low-density non-crystalline InGaZnO4 (mass density 4.75 g/cm³), O atom (neighbours Ga at 1.91 Å (which has 4 O), In at 2.14 Å (5 O), Zn at 2.20 Å (3 O), In at 2.21 Å (4 O); 2.54 Å from the defect) at an O vacancy holding one H (charge +1; as H on metal; the missing O was bonded to 1 In, 1 Ga and 2 Zn; nearest metals Zn at 1.7 Å, Zn at 1.9 Å, Ga at 2.2 Å, In at 2.5 Å and Zn at 3.1 Å) / LAK on r²SCAN geometries (remark: such values missed their lab check; a learned potential made the glass) / ¹⁷O C_Q 1.96 MHz / electric field gradient asymmetry parameter 0.77